Relaxed structures from a DFT study of Zn on Si's site at the 30° Shockley partial in Si (Fd-3m)

They can include metastable forms and reference structures, such as a clean host or a free molecule. Learned potentials proposed many of the starting structures, and made any amorphous part.

The defect in the dipole's cell (Si575Zn), relaxed in r2SCAN:
576
Lattice="20.5541 -18.8822 0.9265 19.5229 18.8822 -0.7957 0 0 15.3992" pbc="T T T"
Si 11.99 9.034 -0.326
Si 27.569 9.819 -0.258
Si 16.499 5.892 -0.155
Si 25.387 6.666 -0.168
Si 25.364 9.015 -0.181
Si 14.228 9.821 -0.211
Si 14.249 12.194 -0.2
Si 16.551 3.535 -0.086
Si 23.232 3.527 -0.065
Si 23.175 5.88 -0.122
Si 18.726 6.67 -0.125
Si 18.705 9.027 -0.144
Si 20.93 9.807 -0.136
Si 20.936 12.164 -0.111
Si 23.157 12.948 -0.134
Si 16.492 12.966 -0.128
Si 16.547 15.329 -0.06
Si 23.192 15.305 -0.07
Si 21.023 2.74 -0.044
Si 18.794 16.109 -0.028
Si 12.38 -0.411 0.14
Si 18.916 -0.397 0.083
Si 14.552 0.39 0.068
Si 21.122 0.386 0.065
Si 12.422 -2.779 0.266
Si 25.759 -2.752 0.252
Si 28.065 -6.685 0.395
Si 10.288 -6.037 0.438
Si 10.284 -3.728 0.436
Si 30.28 -3.494 0.417
Si 30.29 -5.869 0.49
Si 8.049 -6.731 0.557
Si 5.876 -2.775 0.67
Si 32.5 -2.705 0.692
Si 5.953 -0.393 0.847
Si 3.789 0.409 0.937
Si 39.55 -0.406 1.066
Si 37.36 0.406 1.108
Si 4.066 2.763 1.16
Si 6.334 3.529 1.241
Zn 32.825 -0.411 1.267
Si 6.377 5.894 1.317
Si 33.131 3.596 1.444
Si 33.138 5.938 1.49
Si 8.627 6.648 1.515
Si 28.708 6.706 1.62
Si 28.691 9.047 1.637
Si 10.873 9.846 1.572
Si 9.187 -0.625 1.716
Si 10.951 2.694 1.678
Si 30.945 2.796 1.69
Si 13.136 5.883 1.676
Si 26.51 5.888 1.745
Si 15.353 9.039 1.726
Si 13.175 3.518 1.76
Si 26.558 3.534 1.801
Si 19.844 5.882 1.809
Si 15.366 6.674 1.753
Si 22.062 6.663 1.802
Si 22.038 9.016 1.785
Si 17.586 9.816 1.775
Si 24.255 9.797 1.752
Si 24.253 12.146 1.773
Si 17.6 12.177 1.798
Si 19.832 12.956 1.821
Si 24.486 0.386 1.947
Si 17.682 2.745 1.862
Si 24.357 2.74 1.859
Si 19.9 3.527 1.869
Si 19.881 15.314 1.89
Si 22.109 16.106 1.878
Si 15.598 -0.399 2.041
Si 22.278 -0.402 1.98
Si 28.863 -0.387 1.982
Si 11.247 0.368 2.037
Si 17.804 0.392 2.004
Si 17.972 -16.108 2.095
Si 20.196 -15.316 2.077
Si 20.177 -3.535 2.112
Si 15.725 -2.754 2.128
Si 22.395 -2.755 2.118
Si 20.244 -12.959 2.152
Si 15.824 -12.157 2.207
Si 22.472 -12.178 2.166
Si 15.822 -9.808 2.232
Si 22.486 -9.819 2.196
Si 18.038 -9.025 2.193
Si 24.717 -9.043 2.242
Si 18.014 -6.672 2.179
Si 24.704 -6.682 2.221
Si 13.57 -5.907 2.244
Si 20.232 -5.89 2.169
Si 13.527 -3.553 2.192
Si 26.897 -3.536 2.218
Si 26.934 -5.898 2.296
Si 9.17 -2.885 2.327
Si 29.118 -2.72 2.291
Si 29.198 -9.852 2.397
Si 11.389 -9.068 2.353
Si 11.375 -6.73 2.373
Si 31.438 -6.652 2.448
Si 6.942 -5.96 2.5
Si 6.961 -3.62 2.544
Si 30.931 0.546 2.452
Si 33.675 -5.854 2.62
Si 33.699 -3.46 2.659
Si 7.257 0.364 2.695
Si 35.976 -2.742 2.782
Si 2.719 -0.408 2.855
Si 0.53 0.402 2.904
Si 36.199 -0.381 2.991
Si 7.479 2.705 3.149
Si 34.052 0.532 3.172
Si 34.217 2.852 3.369
Si 32.031 6.713 3.434
Si 9.75 3.433 3.534
Si 9.754 5.826 3.474
Si 11.99 9.035 3.523
Si 29.808 3.69 3.56
Si 29.796 6.005 3.552
Si 11.988 6.653 3.573
Si 14.222 9.837 3.63
Si 27.584 9.805 3.588
Si 14.235 12.216 3.639
Si 14.319 2.737 3.726
Si 27.663 2.756 3.728
Si 16.494 5.888 3.694
Si 23.186 5.879 3.725
Si 18.721 6.668 3.724
Si 25.397 6.669 3.677
Si 18.704 9.027 3.702
Si 25.37 9.02 3.666
Si 20.93 9.808 3.711
Si 20.942 12.166 3.734
Si 23.166 12.949 3.713
Si 16.482 12.973 3.718
Si 21.03 2.741 3.803
Si 16.545 3.529 3.765
Si 23.24 3.525 3.781
Si 16.527 15.336 3.785
Si 23.214 15.308 3.773
Si 18.773 16.113 3.822
Si 18.958 -0.395 3.92
Si 25.526 -0.405 3.923
Si 14.441 0.387 3.948
Si 21.164 0.388 3.901
Si 27.701 0.39 3.866
Si 21.279 -16.113 3.994
Si 16.907 -15.281 4.047
Si 23.521 -15.321 4.019
Si 19.056 -2.749 4.027
Si 12.228 -0.429 4.046
Si 23.577 -12.961 4.094
Si 16.929 -12.934 4.116
Si 19.147 -12.158 4.086
Si 19.149 -9.805 4.115
Si 21.372 -9.029 4.118
Si 21.349 -6.674 4.103
Si 16.902 -5.892 4.106
Si 23.574 -5.898 4.13
Si 16.848 -3.539 4.052
Si 23.522 -3.543 4.066
Si 12.415 -2.775 4.123
Si 25.742 -2.752 4.106
Si 25.819 -12.187 4.159
Si 12.508 -9.837 4.25
Si 25.843 -9.82 4.18
Si 14.713 -9.03 4.167
Si 14.692 -6.68 4.157
Si 28.09 -6.659 4.247
Si 28.083 -9.039 4.296
Si 10.245 -5.918 4.294
Si 30.327 -5.832 4.342
Si 10.225 -3.556 4.299
Si 30.34 -3.441 4.277
Si 8.046 -6.73 4.408
Si 5.918 -2.795 4.511
Si 32.622 -2.695 4.622
Si 6.134 -0.432 4.633
Si 3.927 0.391 4.739
Si 39.465 -0.4 4.929
Si 30.911 0.627 4.859
Si 37.259 0.413 4.988
Si 4.086 2.755 4.999
Si 32.983 -0.371 5.059
Si 6.348 3.519 5.074
Si 6.387 5.888 5.158
Si 33.125 3.654 5.302
Si 30.929 2.891 5.427
Si 33.137 5.98 5.352
Si 8.632 6.647 5.36
Si 10.873 9.846 5.422
Si 10.925 2.68 5.543
Si 13.127 5.872 5.528
Si 28.702 6.711 5.515
Si 28.69 9.05 5.509
Si 13.16 3.503 5.613
Si 26.548 3.542 5.65
Si 26.504 5.894 5.602
Si 15.359 6.67 5.599
Si 22.065 6.662 5.647
Si 15.35 9.038 5.566
Si 22.038 9.015 5.632
Si 17.585 9.813 5.62
Si 24.254 9.794 5.6
Si 24.25 12.143 5.626
Si 17.602 12.175 5.638
Si 28.956 -0.364 5.745
Si 17.687 2.747 5.707
Si 24.349 2.742 5.717
Si 19.903 3.528 5.715
Si 19.846 5.883 5.655
Si 19.835 12.956 5.663
Si 19.887 15.314 5.727
Si 22.118 16.107 5.714
Si 15.633 -0.4 5.846
Si 17.83 0.394 5.824
Si 24.445 0.389 5.843
Si 20.184 -15.316 5.933
Si 22.248 -0.402 5.86
Si 17.954 -16.108 5.96
Si 20.237 -12.958 6.004
Si 22.467 -12.173 6.019
Si 22.486 -9.814 6.046
Si 18.04 -9.02 6.046
Si 18.013 -6.669 6.035
Si 20.23 -5.889 6.022
Si 13.533 -3.556 6.041
Si 20.174 -3.535 5.966
Si 15.73 -2.754 5.969
Si 22.389 -2.754 5.972
Si 11.093 0.348 5.986
Si 15.83 -12.144 6.059
Si 15.824 -9.799 6.085
Si 24.72 -9.035 6.093
Si 24.712 -6.672 6.069
Si 13.575 -5.909 6.087
Si 26.945 -5.883 6.143
Si 26.913 -3.516 6.063
Si 29.149 -2.698 6.136
Si 29.201 -9.852 6.246
Si 11.388 -9.07 6.18
Si 11.378 -6.733 6.175
Si 31.442 -6.652 6.306
Si 9.144 -2.877 6.305
Si 6.937 -5.963 6.354
Si 6.944 -3.626 6.422
Si 33.685 -5.883 6.497
Si 33.721 -3.512 6.568
Si 2.768 -0.405 6.641
Si 7.096 0.392 6.645
Si 35.987 -2.756 6.657
Si 0.57 0.402 6.701
Si 36.158 -0.395 6.921
Si 9.145 -0.624 6.958
Si 7.451 2.723 7.018
Si 33.959 0.428 7.067
Si 34.164 2.789 7.191
Si 9.747 5.83 7.327
Si 32.026 6.732 7.297
Si 9.734 3.442 7.389
Si 29.847 3.562 7.421
Si 29.828 5.918 7.41
Si 11.985 6.651 7.423
Si 11.991 9.031 7.372
Si 27.57 9.818 7.44
Si 16.5 5.893 7.54
Si 25.386 6.667 7.531
Si 25.364 9.016 7.518
Si 14.23 9.816 7.483
Si 14.255 12.184 7.495
Si 14.333 2.737 7.572
Si 27.66 2.766 7.576
Si 16.552 3.535 7.611
Si 23.231 3.529 7.634
Si 23.175 5.881 7.577
Si 18.726 6.67 7.572
Si 18.705 9.028 7.551
Si 20.93 9.807 7.56
Si 20.936 12.164 7.583
Si 23.157 12.947 7.563
Si 16.498 12.956 7.568
Si 16.556 15.315 7.636
Si 23.191 15.304 7.625
Si 25.626 -0.397 7.749
Si 27.832 0.419 7.672
Si 21.022 2.742 7.655
Si 18.8 16.107 7.67
Si 21.29 -16.115 7.837
Si 12.381 -0.412 7.84
Si 18.915 -0.396 7.783
Si 14.553 0.39 7.767
Si 21.12 0.388 7.765
Si 16.864 -15.309 7.906
Si 23.531 -15.324 7.858
Si 23.582 -12.965 7.937
Si 19.134 -12.171 7.939
Si 16.839 -3.535 7.905
Si 23.529 -3.537 7.913
Si 19.047 -2.749 7.879
Si 16.911 -12.953 7.97
Si 25.825 -12.194 8.003
Si 19.146 -9.814 7.965
Si 25.844 -9.825 8.027
Si 14.707 -9.029 8.021
Si 21.37 -9.031 7.969
Si 14.682 -6.68 8.011
Si 21.353 -6.674 7.952
Si 16.892 -5.889 7.958
Si 23.579 -5.894 7.979
Si 12.422 -2.78 7.966
Si 25.755 -2.748 7.952
Si 12.492 -9.809 8.108
Si 28.083 -9.042 8.144
Si 28.086 -6.661 8.098
Si 10.289 -6.038 8.139
Si 10.284 -3.729 8.136
Si 30.325 -3.445 8.139
Si 30.321 -5.837 8.195
Si 8.049 -6.732 8.256
Si 5.877 -2.777 8.366
Si 32.596 -2.712 8.504
Si 5.953 -0.395 8.537
Si 3.79 0.409 8.624
Si 39.56 -0.409 8.755
Si 37.373 0.4 8.803
Si 4.066 2.762 8.857
Si 6.334 3.528 8.938
Si 32.823 -0.379 8.991
Si 6.378 5.893 9.015
Si 33.12 3.608 9.158
Si 33.136 5.947 9.195
Si 8.627 6.646 9.213
Si 28.7 6.721 9.331
Si 28.688 9.057 9.343
Si 10.874 9.84 9.27
Si 9.185 -0.626 9.414
Si 10.951 2.693 9.377
Si 30.913 2.87 9.38
Si 13.136 5.88 9.374
Si 26.506 5.896 9.449
Si 15.357 9.03 9.421
Si 13.175 3.517 9.458
Si 26.551 3.543 9.505
Si 19.843 5.884 9.508
Si 15.368 6.669 9.45
Si 22.062 6.664 9.502
Si 22.037 9.017 9.484
Si 17.589 9.81 9.473
Si 24.254 9.797 9.451
Si 24.252 12.147 9.472
Si 17.606 12.169 9.496
Si 19.836 12.952 9.519
Si 17.681 2.748 9.561
Si 24.352 2.744 9.562
Si 19.9 3.528 9.569
Si 19.886 15.308 9.588
Si 22.113 16.104 9.575
Si 15.599 -0.398 9.742
Si 22.271 -0.4 9.684
Si 28.834 -0.378 9.668
Si 11.246 0.367 9.735
Si 17.804 0.394 9.705
Si 24.475 0.39 9.655
Si 17.969 -16.115 9.797
Si 20.193 -15.318 9.777
Si 20.175 -3.535 9.812
Si 15.725 -2.752 9.828
Si 22.391 -2.754 9.817
Si 20.242 -12.961 9.851
Si 15.823 -12.155 9.911
Si 22.471 -12.178 9.866
Si 15.822 -9.807 9.934
Si 22.486 -9.819 9.895
Si 18.037 -9.025 9.893
Si 24.718 -9.041 9.941
Si 18.014 -6.672 9.879
Si 24.706 -6.679 9.919
Si 13.57 -5.904 9.946
Si 20.23 -5.89 9.868
Si 13.527 -3.551 9.893
Si 26.899 -3.529 9.916
Si 26.937 -5.892 9.995
Si 9.168 -2.885 10.027
Si 29.123 -2.708 9.997
Si 30.9 0.607 9.987
Si 29.2 -9.853 10.096
Si 11.387 -9.063 10.063
Si 11.375 -6.726 10.078
Si 31.448 -6.66 10.152
Si 6.942 -5.961 10.2
Si 6.96 -3.621 10.243
Si 33.698 -5.905 10.339
Si 33.745 -3.54 10.406
Si 7.253 0.363 10.392
Si 36.014 -2.775 10.496
Si 2.734 -0.409 10.545
Si 0.552 0.399 10.591
Si 36.301 -0.421 10.717
Si 34.136 0.373 10.834
Si 7.478 2.703 10.847
Si 34.207 2.753 11.026
Si 32.034 6.706 11.144
Si 9.748 3.431 11.233
Si 9.753 5.822 11.172
Si 11.991 9.027 11.223
Si 29.801 3.707 11.273
Si 29.793 6.016 11.262
Si 11.988 6.647 11.272
Si 14.23 9.809 11.334
Si 27.583 9.807 11.296
Si 14.252 12.176 11.349
Si 14.319 2.738 11.426
Si 27.66 2.764 11.431
Si 16.494 5.888 11.395
Si 23.184 5.881 11.427
Si 18.721 6.668 11.425
Si 25.395 6.672 11.381
Si 18.704 9.026 11.404
Si 25.368 9.022 11.368
Si 20.93 9.808 11.412
Si 20.943 12.165 11.436
Si 23.166 12.949 11.413
Si 16.493 12.951 11.423
Si 21.03 2.743 11.505
Si 16.545 3.529 11.466
Si 23.239 3.527 11.485
Si 16.546 15.309 11.498
Si 23.214 15.307 11.474
Si 18.788 16.104 11.526
Si 18.958 -0.394 11.622
Si 25.531 -0.401 11.624
Si 14.439 0.388 11.648
Si 21.163 0.389 11.607
Si 27.706 0.397 11.566
Si 21.282 -16.115 11.692
Si 16.887 -15.317 11.747
Si 23.522 -15.322 11.717
Si 19.055 -2.748 11.727
Si 12.226 -0.428 11.746
Si 16.919 -12.96 11.815
Si 23.578 -12.963 11.793
Si 19.138 -12.172 11.785
Si 19.144 -9.816 11.814
Si 21.368 -9.034 11.817
Si 21.347 -6.678 11.801
Si 16.902 -5.892 11.806
Si 23.571 -5.9 11.828
Si 16.848 -3.539 11.753
Si 23.518 -3.543 11.763
Si 12.414 -2.774 11.823
Si 25.737 -2.75 11.802
Si 25.819 -12.189 11.857
Si 25.842 -9.822 11.879
Si 14.713 -9.03 11.869
Si 14.692 -6.68 11.858
Si 28.088 -6.663 11.945
Si 12.511 -9.841 11.956
Si 28.082 -9.043 11.994
Si 10.243 -5.914 11.997
Si 30.326 -5.844 12.038
Si 10.223 -3.553 12
Si 30.341 -3.456 11.977
Si 8.045 -6.728 12.111
Si 5.918 -2.795 12.211
Si 32.629 -2.734 12.321
Si 6.133 -0.432 12.334
Si 3.926 0.39 12.44
Si 30.961 0.59 12.449
Si 39.527 -0.412 12.629
Si 33.026 -0.418 12.747
Si 37.351 0.398 12.678
Si 4.085 2.753 12.698
Si 6.348 3.517 12.773
Si 6.385 5.885 12.856
Si 33.148 3.582 12.985
Si 33.149 5.928 13.044
Si 30.944 2.844 13.102
Si 8.631 6.643 13.058
Si 10.871 9.838 13.12
Si 10.923 2.681 13.243
Si 13.127 5.871 13.229
Si 28.706 6.706 13.228
Si 28.691 9.046 13.216
Si 13.159 3.503 13.314
Si 26.505 5.893 13.305
Si 15.36 6.666 13.304
Si 22.063 6.663 13.349
Si 15.352 9.031 13.276
Si 22.037 9.016 13.334
Si 17.587 9.809 13.326
Si 24.253 9.795 13.302
Si 24.248 12.144 13.328
Si 17.606 12.17 13.349
Si 29.001 -0.369 13.415
Si 17.686 2.747 13.408
Si 24.353 2.741 13.42
Si 19.902 3.528 13.417
Si 26.552 3.541 13.356
Si 19.845 5.883 13.357
Si 19.838 12.953 13.368
Si 19.892 15.311 13.434
Si 22.121 16.107 13.418
Si 15.632 -0.4 13.546
Si 17.828 0.394 13.526
Si 24.457 0.388 13.549
Si 20.19 -15.316 13.632
Si 22.256 -0.402 13.563
Si 17.966 -16.116 13.653
Si 20.239 -12.96 13.703
Si 22.467 -12.174 13.718
Si 22.485 -9.816 13.745
Si 18.038 -9.027 13.745
Si 18.013 -6.673 13.733
Si 20.229 -5.891 13.721
Si 13.533 -3.556 13.741
Si 20.174 -3.536 13.665
Si 15.73 -2.754 13.669
Si 22.39 -2.755 13.671
Si 11.09 0.349 13.687
Si 15.829 -12.16 13.755
Si 15.823 -9.809 13.783
Si 24.718 -9.038 13.791
Si 24.708 -6.675 13.766
Si 13.574 -5.909 13.786
Si 26.94 -5.888 13.839
Si 26.903 -3.521 13.754
Si 29.135 -2.71 13.821
Si 29.198 -9.858 13.945
Si 11.389 -9.071 13.881
Si 11.378 -6.734 13.875
Si 31.437 -6.662 14.004
Si 9.143 -2.874 14.006
Si 6.935 -5.961 14.057
Si 6.942 -3.624 14.124
Si 33.687 -5.91 14.186
Si 33.716 -3.546 14.265
Si 35.985 -2.766 14.348
Si 7.093 0.393 14.348
Si 2.778 -0.406 14.353
Si 0.584 0.398 14.415
Si 36.228 -0.403 14.575
Si 9.143 -0.622 14.661
Si 7.449 2.723 14.718
Si 34.046 0.353 14.758
Si 34.186 2.735 14.894
Si 9.746 5.831 15.027
Si 32.034 6.708 14.983
Si 9.733 3.442 15.09
Si 29.876 3.507 15.122
Si 29.844 5.878 15.108
Si 11.984 6.653 15.124
Si 14.332 2.738 15.272
Si 27.675 2.754 15.274
Si 25.658 -0.4 15.447
Si 27.881 0.411 15.366
Si 21.292 -16.116 15.536
Si 16.866 -15.319 15.597
Si 23.531 -15.327 15.558
Si 23.58 -12.968 15.637
Si 19.135 -12.173 15.637
Si 16.839 -3.537 15.604
Si 23.531 -3.537 15.612
Si 19.048 -2.751 15.578
Si 16.915 -12.96 15.667
Si 25.821 -12.201 15.702
Si 19.146 -9.816 15.665
Si 25.836 -9.835 15.726
Si 14.707 -9.034 15.717
Si 21.37 -9.032 15.668
Si 14.681 -6.684 15.709
Si 21.353 -6.675 15.651
Si 16.892 -5.892 15.657
Si 23.58 -5.895 15.678
Si 12.495 -9.825 15.8
Si 28.072 -9.058 15.842
